Simulation summary

Q: What does LDA give for LiNaMoO4 [I-4] (remark: doubtful)?
A: The reciprocal of the direction-averaged inverse hole effective mass is 5.958 m_e.

Task: estimate the PBEsol result for barium zirconium tin oxide (Ba2ZrSnO6) [#123] (remark: doubtful).
Answer: reciprocal of the direction-averaged inverse hole effective mass 1.338 m_e

Q: What does LDA give for Ag2RbPS4 [#121]?
A: The reciprocal of the direction-averaged inverse hole effective mass is 0.594 m_e.

Task: estimate the r2SCAN+D3(BJ) result for Na2ThBr5Cl [Cm] (remark: doubtful).
Answer: reciprocal of the direction-averaged inverse hole effective mass 1.581 m_e

Q: What does r2SCAN give for copper niobium fluoride (CuNbF6) [#225] (remark: doubtful)?
A: The reciprocal of the direction-averaged inverse hole effective mass is 2.669 m_e.

Q: What does MS0 give for rubidium scandium bromide (RbSc2Br7) [#65] (remark: doubtful)?
A: The reciprocal of the direction-averaged inverse hole effective mass is 1.553 m_e.

Q: What does PBEsol give for ordered ZnSe0.4Te0.6 [#160]?
A: The reciprocal of the direction-averaged inverse hole effective mass is 0.203 m_e.

Task: estimate the PBEsol result for K2YO6Br [#225] (remark: doubtful).
Answer: reciprocal of the direction-averaged inverse hole effective mass 1.798 m_e

Task: estimate the r2SCAN+D3(BJ)-ATM result for BaAu2SiTe3Se [#1].
Answer: reciprocal of the direction-averaged inverse hole effective mass 0.468 m_e

Q: What does r2SCAN give for hafnium tin platinum sulfide (Hf2SnPtS8) [#12] (remark: doubtful)?
A: The reciprocal of the direction-averaged inverse hole effective mass is 0.746 m_e.

Task: estimate the PBEsol result for AuAsO2 [#11].
Answer: reciprocal of the direction-averaged inverse hole effective mass 0.973 m_e, Hill-averaged shear modulus G_H 17.07 GPa, isotropic Young's modulus in the Voigt–Reuss–Hill (VRH) scheme 44.74 GPa, maximum zone-centre vibrational frequency of the computational cell 637.5 1/cm, Voigt-Reuss-Hill Poisson ratio ν_VRH 0.311 and polycrystalline longitudinal elastic wave velocity v_l 2.669 km s⁻¹

Q: What does TASK give for rubidium sodium phosphide (RbNa2P) [#59] (remark: doubtful)?
A: The reciprocal of the direction-averaged inverse hole effective mass is 1.587 m_e.

Task: estimate the r2SCAN result for Cd2As2O7 [C2/c] (remark: doubtful).
Answer: reciprocal of the direction-averaged inverse hole effective mass 1.577 m_e

Q: What does r2SCAN give for Mg4Ga2AsPN8 [#6] (remark: doubtful)?
A: The reciprocal of the direction-averaged inverse hole effective mass is 1.728 m_e.

Task: estimate the rev-vdW-DF2 result for ZnGeSe2 [#160].
Answer: reciprocal of the direction-averaged inverse hole effective mass 0.670 m_e, Hill-averaged shear modulus G_H 20.86 GPa, isotropic Young's modulus in the Voigt–Reuss–Hill (VRH) scheme 54.42 GPa, stiffness matrix element C11 78.82 GPa and stiffness matrix element C12 36.94 GPa

Q: What does PBEsol give for ordered CdSiP0.5Sb0.5As [#5]?
A: The reciprocal of the direction-averaged inverse hole effective mass is 0.116 m_e, the Hill-averaged shear modulus G_H is 31.22 GPa, the isotropic Young's modulus in the Voigt–Reuss–Hill (VRH) scheme is 80.87 GPa, the maximum zone-centre vibrational frequency of the computational cell is 445.8 1/cm, the ΔH_mix relative to Cd2Si2PAs3 (C2) and Cd2Si2PSb3 (C2) is 6.883 meV/atom and the Voigt-Reuss-Hill Poisson ratio ν_VRH is 0.295.

Task: estimate the PBEsol result for CdMg2S2Se [#44] (remark: doubtful).
Answer: reciprocal of the direction-averaged inverse hole effective mass 0.826 m_e

Q: What does GLLB-SC give for ordered Sn0.5Ge1.5SiN4 [#166]?
A: The reciprocal of the direction-averaged inverse hole effective mass is 0.852 m_e.

Task: estimate the WC result for Be4Se3O [P-43m].
Answer: reciprocal of the direction-averaged inverse hole effective mass 0.466 m_e

Q: What does r2SCAN give for ordered Hg0.25Zn0.75Se0.25Te0.5S0.25 [#6] (remark: doubtful)?
A: The reciprocal of the direction-averaged inverse hole effective mass is 0.473 m_e.

Q: What does PBEsol give for Ba2Sb2O2Te3 [#12] (remark: doubtful)?
A: The reciprocal of the direction-averaged inverse hole effective mass is 0.236 m_e.

Task: estimate the AM05+U result for cadmium zinc sulfide (CdZn2S3) [#119] ((001) plane strained biaxially by +1.5%).
Answer: reciprocal of the direction-averaged inverse hole effective mass 0.391 m_e

Task: estimate the r2SCAN result for sodium indium bromide (NaInBr4) [#82].
Answer: reciprocal of the direction-averaged inverse hole effective mass 2.183 m_e

Task: estimate the LDA result for HfSnGe2O8 [#65].
Answer: reciprocal of the direction-averaged inverse hole effective mass 1.502 m_e

Task: estimate the r2SCAN result for Na2ScO6I [#148] (remark: doubtful).
Answer: reciprocal of the direction-averaged inverse hole effective mass 3.302 m_e

Task: estimate the OFR2 result for strontium tin sulfide (Sr4SnS5) [#166].
Answer: reciprocal of the direction-averaged inverse hole effective mass 3.736 m_e

Task: estimate the HSE06+D3(BJ) result for ordered GaBr0.75Cl0.25 [#8].
Answer: reciprocal of the direction-averaged inverse hole effective mass 0.229 m_e and ΔH_mix relative to GaCl (Cmcm) and GaBr (Cmcm) 1.966 meV/atom

Task: estimate the EV93 result for RbLiTe [P4/nmm] (remark: doubtful).
Answer: reciprocal of the direction-averaged inverse hole effective mass 0.902 m_e

Task: estimate the vdW-DF3-opt2 result for Pb2TeBr2 [#166].
Answer: reciprocal of the direction-averaged inverse hole effective mass 0.681 m_e, Hill-averaged shear modulus G_H 10.99 GPa, isotropic Young's modulus in the Voigt–Reuss–Hill (VRH) scheme 28.20 GPa, stiffness matrix element C11 44.72 GPa and stiffness matrix element C12 13.86 GPa

Task: estimate the r2SCAN result for CaAg2SiSe2S2 [#5].
Answer: reciprocal of the direction-averaged inverse hole effective mass 0.376 m_e, maximum zone-centre vibrational frequency of the computational cell 507.9 1/cm and ΔH_mix relative to CaAg2SiSe4 (I222) and CaAg2SiS4 (I222) 5.206 meV/atom

Task: estimate the r2SCAN result for BaAg2HfSe2S2 [#5].
Answer: reciprocal of the direction-averaged inverse hole effective mass 0.423 m_e, Hill-averaged shear modulus G_H 10.94 GPa, isotropic Young's modulus in the Voigt–Reuss–Hill (VRH) scheme 29.61 GPa, maximum zone-centre vibrational frequency of the computational cell 356.2 1/cm, ΔH_mix relative to BaAg2HfSe4 (I222) and BaAg2HfS4 (I222) 3.617 meV/atom and Voigt-Reuss-Hill Poisson ratio ν_VRH 0.353

Task: estimate the mBEEF result for NaLi2AuI4 [I-42m] (remark: doubtful).
Answer: reciprocal of the direction-averaged inverse hole effective mass 1.373 m_e